Calculations on P63/mmc Lu(10-10) on Cmc21 Y3GaO6(110) with r²SCAN+rVV10 yield a minimum distance across the interface d_min of 2.11 angstrom and an interface dipole (ID) of 1.70 eV.